We ran harmonic transition-state theory on r2SCAN+rVV10//rev-vdW-DF2 on the surface reaction SiCl$_{4}$* → SiCl$_{3}$* + Cl* over CoSi(100) (Co/Si termination) at an iPr-dad coverage of 0.6 per nm² (1.56 nm² cell, iPr-dad: 1,4-diisopropyl-1,4-diazabutadiene) (remark: the same calculation in rev-vdW-DF2 missed its lab check on clean surfaces' barriers; any barrier to entering the layer is left out; DFT didn't follow the whole path; the slab's lower magnetic state isn't used; may be too fast, as any rise to the separated fragments isn't counted) and found that its log10 of the reactive sticking probability at 300 °C, assuming no blocking by the layer is -0.2.
When the reaction HI(g) → I(surface) + 1/2 H2(g) on I/InP(110) with 4.1 I atoms nm⁻² adsorbed on the originally clean surface (cell area 1.47 nm²) is calculated with r2SCAN+rVV10 (remark: this method missed its lab check on metals; a rebuilt layer, which a real surface needn't reach), the mean energy change of the reaction on going from zero to this coverage is -1.45 eV.
When the ligand transfer F* + HfCl4 → Cl* + HfFCl3, which hands Cl to a top Si atom (originally bonded to 3 O and 1 F) on low-cristobalite SiO$_{2}$(101) with 4.9 F per nm² (cell area 1.63 nm²) is calculated with r2SCAN+rVV10, the Bader charge of the reacting Si atom at the transition state is 3.31 e, the Bader charge of the reacting F atom at the transition state is -0.83 e, the Bader charge of the reacting Hf atom at the transition state is 2.50 e and the Bader charge of the reacting Cl atom at the transition state is -0.70 e.
We ran B3LYP-D4/C-PCM on the first transition state in the aqueous cleavage of the Si-O bond of Si(OH)F2-OSiH3 (a cluster model of SiO2) by acid hydrolysis with H3O⁺ (no further explicit waters, etchant at 1 mol/L, associative path; at this point: Si-O forms and H transfer) and found that its Si-O bond distance (bond to the leaving group) is 1.718 Å, its modulus of the imaginary frequency ω$_{i}$ is 94 1/cm, its interatomic distance r(Si-O) for the developing bond is 2.403 Å and its angle between the incoming and leaving groups at the reaction center is 71 °.
We ran RPBE on rescaled r2SCAN geometries on a freestanding 0.62-nm-thick (110)-oriented thin film of Os1 Si1 (Pm$\bar{3}$m) (3-layer slab at 300 K, current in the [1$\bar{1}$0] direction) (remark: not checked against measurements) and found that its ballistic electrical conductance per unit width with a rigid -0.2 eV shift of the Fermi level is 6.82 G₀/nm, its ballistic electrical conductance per unit width with a rigid -0.1 eV shift of the Fermi level is 6.73 G₀/nm, its ballistic electrical conductance per unit width with a rigid +0.1 eV shift of the Fermi level is 6.23 G₀/nm and its ballistic electrical conductance per unit width with a rigid +0.2 eV shift of the Fermi level is 6.07 G₀/nm.
When WF$_{6}$ adsorbed at the a-Si$_{3}$N$_{4}$ surface with 4.3 nm⁻² F and 4.3 nm⁻² NH (non-dissociative adsorption, θ = 0.86 nm⁻²) is calculated with ωB97M-V//r2SCAN+rVV10 (remark: not checked against measurements; one small patch, and a learned potential made the glass; the surface is metastable, as it has a lower form; at best metastable, as a reacted form is lower in r2SCAN+rVV10), the energy of adsorption, negative when adsorption is favorable is -0.52 eV.
When the reaction Al(CH3)3Cl* + NiCl* → Al(CH3)2Cl* + Ni(CH3)Cl* on Al-terminated Ni2Al3(10-11) is calculated with rev-vdW-DF2 (remark: this method puts whole depositions too far uphill), the energy change of the surface reaction, each species adsorbed on its own is -0.47 eV.
We ran r2SCAN-D4//ωB97X-D3(BJ) on the gas-phase ion-pair formation e⁻ + Co(CO)(NO)(PMe3) → Co(CO)(PMe3)⁺ + NO⁻ + e⁻ (remark: not checked against measurements) and found that its thermodynamic energy threshold E$_{thr}$ at 0 K is 8.15 eV.
We ran LAK on r2SCAN geometries on an O atom (neighbours Ga at 1.95 Å (which has 3 O), In at 2.14 Å (5 O), In at 2.15 Å (6 O), In at 2.36 Å (6 O); 3.03 Å from the defect) at an O vacancy holding one H (charge +1; as H on metal; the missing O was bonded to 1 In, 1 Ga and 2 Zn; nearest metals Ga at 1.9 Å, Zn at 2.3 Å, In at 2.5 Å, Zn at 2.6 Å and Ga at 3.2 Å) in amorphous indium gallium zinc oxide with an atomic ratio of In:Ga:Zn = 3:2:1 (remark: such values missed their lab check; a learned potential made the glass; includes a lasting rearrangement of the glass; the sign means little, as η is near 1) and found that its nuclear quadrupole coupling constant C_Q of ¹⁷O is -2.21 MHz and its EFG asymmetry parameter η is 0.95.
When N diffusion along the coincidence interface of Rh(111) with N-terminated wurtzite AlN(000-1) (periodic interface cell with 4:3 surface cells, 30° between the lattices, AlN strain -0.1% × -0.1%) is calculated with DFT-r2SCAN (remark: this method missed its lab check; an idealized interface), the energy barrier for interstitial nitrogen migration parallel to [$\bar{1}$01] is 0.95 eV and the energy barrier for interstitial nitrogen migration parallel to [1$\bar{2}$1] is 0.95 eV.
When H loss from adsorbed H$_{2}$O to give OH* and H* on Rh(211) after preadsorption of 1.7 C5H5 per nm² (A = 1.78 nm²) is calculated with RPBE//rev-vdW-DF2 (remark: the search may have missed a lower arrangement of the layer; the clean surface's cell may differ in width), the coverage-induced shift of the transition-state energy from its clean-surface value, both relative to the gas phase is 0.02 eV.
We ran TASK on Si on Ga's site with added H near the interface of Si3N4 on the polar faces of GaN (0.8 Å into the GaN from interface 1, the Ga face, (0001), of GaN against Si3N4) (remark: one site in one model; a metastable level in HSE06; the same calculation in HSE06 missed its lab check) and found that its +1/0 CTL relative to the GaN VBM is 0.72 eV.